{"formula": "S interstitial solute at the 70° (10 -6 -4 1)/(8 -6 -2 -9) asymmetric GB in hcp-Ru", "case": "site at rank 1 of 76 in descending stability according to a machine-learned interatomic potential, solute atoms per area 0.99 nm⁻²", "xc": "RPBE", "remark": "not checked against measurements", "ΔE_seg (reference: solute at its most stable site in bulk Ru, negative = favourable) [eV]": -2.80}